First-principles data

La4O [Pm-3m], (211) slab by r²SCAN+rVV10 => E_surf 0.94 J/m²